{"formula": "rhombohedral Lu", "sg": "R3̄m", "xc": "r2SCAN meta-GGA", "absorption of a small sphere in water (400 to 700 nm) [μm²/μm³]": 17, "absorption of a small sphere in water (700 to 1350 nm) [μm²/μm³]": 5.5}
{"formula": "monoclinic Y₈RhZn₂", "sg": "C2/m", "xc": "r2SCAN meta-GGA", "electrons per atom (filled shells, Y 4d)": 2.2, "band centre from the Fermi level (filled shells, Y 4d) [eV]": -1.42, "electrons per atom (filled shells, Rh 4d)": 8.4, "band centre from the Fermi level (filled shells, Rh 4d) [eV]": -2.74, "electrons per atom (filled shells, Zn 3d)": 9.9, "band centre from the Fermi level (filled shells, Zn 3d) [eV]": -7.27}
{"formula": "rhombohedral Ba₂Pb(AsO₄)₂", "sg": "R3̄m", "xc": "r2SCAN meta-GGA", "nearest neighbours (As–O) [Å]": 1.67, "nearest neighbours (Ba–O) [Å]": 2.51, "nearest neighbours (Pb–O) [Å]": 2.68}
{"formula": "trigonal RbTlThBr₆", "sg": "P3̄1c", "xc": "r2SCAN+rVV10", "volume [Å³ per atom]": 40.5}
{"formula": "orthorhombic MnNi₃Rh₄", "sg": "Pmma", "xc": "r2SCAN meta-GGA", "formation energy [eV per atom]": -0.06}
{"formula": "cubic Na₄BrCl₃", "sg": "Pm3̄m", "xc": "r2SCAN shifted to the HSE06 gap", "refractive index at long wavelengths": 1.61, "electronic permittivity": 2.58, "refractive index at 589 nm": 1.63, "Abbe number": 45, "onset of direct absorption at 1 per μm [eV]": 6.20, "theoretical onset above band gap [eV]": 0.01}
{"formula": "monoclinic Y₆AsN₂S₂", "sg": "C2/m", "xc": "r2SCAN meta-GGA", "permittivity at 633 nm (ε1)": -0.28, "permittivity at 633 nm (ε2)": 7.3}
{"formula": "triclinic C₆H₈N₁₂Zn", "sg": "P1̄", "xc": "r2SCAN+rVV10", "mean Bader charge (Zn) [e]": 1.32, "mean Bader charge (C) [e]": 0.84, "mean Bader charge (N) [e]": -0.62, "mean Bader charge (H) [e]": 0.14}
{"formula": "orthorhombic CaSbF₅", "sg": "Pbcm", "xc": "r2SCAN meta-GGA", "mean electron effective mass [electron masses]": 0.91}
{"formula": "orthorhombic AcO(NO₃)", "sg": "Pmmn", "xc": "r2SCAN meta-GGA", "field gradient Vzz (Ac) [×10²¹ V/m²]": 25.3, "field gradient's asymmetry (Ac)": 0.44, "field gradient Vzz (N) [×10²¹ V/m²]": -0.57, "field gradient's asymmetry (N)": 0.39, "quadrupole coupling size (N) [MHz]": 0.283, "highest NQR line (N) [MHz]": 0.240}
{"formula": "trigonal RbMgCrCl₆", "sg": "P312", "xc": "r2SCAN+U+rVV10", "mean Bader basin volume (Rb) [Å³]": 28.3, "mean Bader basin volume (Mg) [Å³]": 5.4, "mean Bader basin volume (Cr) [Å³]": 9.1, "mean Bader basin volume (Cl) [Å³]": 30.8}
{"formula": "TiCu9In2", "sg": "R-3m", "xc": "r2SCAN meta-GGA", "plasma frequency [eV]": 3.44, "rms Fermi velocity [×10⁵ m/s]": 3.77, "resistivity times mean free path [×10⁻¹⁶ Ω m²]": 17.7, "lowest plasma frequency [eV]": 3.24, "highest plasma frequency [eV]": 3.53, "resistivity times mean free path along best axis [×10⁻¹⁶ Ω m²]": 17.1}
{"formula": "cubic Sr₂InVO₆", "sg": "Fm3̄m", "xc": "r2SCAN meta-GGA", "highest NQR line (O) [MHz]": 0.924}
{"formula": "orthorhombic MgHgSnS₄", "sg": "Imma", "xc": "r2SCAN meta-GGA", "formation energy [eV per atom]": -0.76}
{"formula": "monoclinic BaCuSiTe₃", "sg": "Pc", "xc": "r2SCAN+rVV10", "energy above hull [meV/atom]": 14, "cohesive energy [eV/atom]": 3.90, "density [g/cm³]": 5.46, "formation energy with spin-orbit coupling [eV/atom]": -0.780, "measured": "BaCuSiTe3 (monoclinic): density 5.444 g/cm³ (from X-ray cell)"}
{"formula": "Ba8PtP2", "sg": "C2/m", "xc": "r2SCAN meta-GGA", "states at the Fermi level per eV per atom of its element (Ba 5d)": 0.46, "states at the Fermi level per eV per atom of its element (Pt 5d)": 0.030, "states at the Fermi level per eV per atom of its element (P 3p)": 0.16}
{"formula": "monoclinic Pd₂PtTe₆", "sg": "C2/m", "xc": "r2SCAN+rVV10", "nearest neighbours (Pt–Te) [Å]": 2.68, "nearest neighbours (Pd–Te) [Å]": 2.69}
{"formula": "tetragonal RhAuZn₂", "sg": "P4/mmm", "xc": "r2SCAN meta-GGA", "volume [Å³ per atom]": 14.3}
{"formula": "rhombohedral Sb₈S₃", "sg": "R3̄m", "xc": "r2SCAN+rVV10", "states at the Fermi level per eV per atom of its element (Sb 5s)": 0.007, "states at the Fermi level per eV per atom of its element (Sb 5p)": 0.053, "states at the Fermi level per eV per atom of its element (S 3p)": 0.021}
{"formula": "monoclinic SrSeO₃", "sg": "P2₁/c", "xc": "r2SCAN shifted to the HSE06 gap", "refractive index at long wavelengths": 1.79, "electronic permittivity": 3.20, "refractive index at 589 nm": 1.82, "birefringence at long wavelengths": 0.135, "birefringence at 589 nm": 0.144, "Abbe number": 43}
{"formula": "Ni2RhCu", "sg": "I4/mmm", "xc": "r2SCAN meta-GGA", "elastic constant (C11) [GPa]": 275, "elastic constant (C12) [GPa]": 187, "elastic constant (C13) [GPa]": 171, "elastic constant (C33) [GPa]": 293, "elastic constant (C44) [GPa]": 117, "elastic constant (C66) [GPa]": 137}
{"formula": "monoclinic BaB₂S₄", "sg": "P2₁/c", "xc": "r2SCAN meta-GGA", "r2SCAN gap without the coupling [eV]": 2.98}
{"formula": "tetragonal Ba₄SrF₁₀", "sg": "I4/m", "xc": "r2SCAN meta-GGA", "hole mass (in the ab plane) [m_e]": 15, "hole mass (along c) [m_e]": 6.0}
{"formula": "hexagonal La₅InAl₅", "sg": "P6̄m2", "xc": "r2SCAN meta-GGA", "field gradient Vzz (In) [×10²¹ V/m²]": 3.22, "field gradient's asymmetry (In)": 0.00, "quadrupole coupling size (In) [MHz]": 60.2, "highest NQR line (In) [MHz]": 10.0}
{"formula": "orthorhombic ZrNiH₃", "sg": "Cmcm", "xc": "r2SCAN meta-GGA", "plasma frequency [eV]": 3.97, "rms Fermi velocity [×10⁵ m/s]": 4.38, "resistivity times mean free path [×10⁻¹⁶ Ω m²]": 14.4, "lowest plasma frequency [eV]": 3.45, "highest plasma frequency [eV]": 4.38, "resistivity times mean free path along best axis [×10⁻¹⁶ Ω m²]": 11.8}
{"formula": "tetragonal Sr₂Cu₃AgGa₄", "sg": "P4̄m2", "xc": "r2SCAN meta-GGA", "electrons per atom (filled shells, Ga 4p)": 2.6, "band centre from the Fermi level (filled shells, Ga 4p) [eV]": -2.34}
{"formula": "tetragonal Cu₂NiSbS₄", "sg": "I4̄2m", "xc": "r2SCAN meta-GGA", "field gradient Vzz (Cu) [×10²¹ V/m²]": -1.44, "field gradient's asymmetry (Cu)": 0.26, "quadrupole coupling size (Cu) [MHz]": 7.67, "highest NQR line (Cu) [MHz]": 3.87, "field gradient Vzz (Ni) [×10²¹ V/m²]": -7.17, "field gradient's asymmetry (Ni)": 0.16}
{"formula": "cubic MoCrMn₄", "sg": "F4̄3m", "xc": "r2SCAN meta-GGA", "quadrupole coupling size (Cr) [MHz]": 2.72, "highest NQR line (Cr) [MHz]": 1.39, "field gradient Vzz (Mn) [×10²¹ V/m²]": 1.53, "field gradient's asymmetry (Mn)": 0.83, "quadrupole coupling size (Mn) [MHz]": 12.2, "highest NQR line (Mn) [MHz]": 3.33}
{"formula": "hexagonal Ca₃CuGa₃Si₂", "sg": "P6̄2m", "xc": "r2SCAN meta-GGA", "electrons per atom (filled shells, Cu 3d)": 9.7, "band centre from the Fermi level (filled shells, Cu 3d) [eV]": -3.26, "electrons per atom (filled shells, Ga 4s)": 1.3, "band centre from the Fermi level (filled shells, Ga 4s) [eV]": -6.34, "electrons per atom (filled shells, Ga 4p)": 2.5, "band centre from the Fermi level (filled shells, Ga 4p) [eV]": -3.07}
{"formula": "orthorhombic YbRhO₃", "sg": "Cmcm", "xc": "HSE06 hybrid DFT", "theoretical least direct gap [eV]": 2.97}
{"formula": "rhombohedral Ca₂YSbO₆", "sg": "R3", "xc": "r2SCAN meta-GGA", "mean Bader basin volume (Ca) [Å³]": 12.3, "mean Bader basin volume (Y) [Å³]": 12.2, "mean Bader basin volume (Sb) [Å³]": 9.0, "mean Bader basin volume (O) [Å³]": 14.8}
{"formula": "orthorhombic BaInSn₂", "sg": "Pnma", "xc": "r2SCAN meta-GGA", "plasma frequency [eV]": 3.36, "rms Fermi velocity [×10⁵ m/s]": 6.45, "resistivity times mean free path [×10⁻¹⁶ Ω m²]": 29.5, "lowest plasma frequency [eV]": 1.91, "highest plasma frequency [eV]": 5.11, "resistivity times mean free path along best axis [×10⁻¹⁶ Ω m²]": 13.3}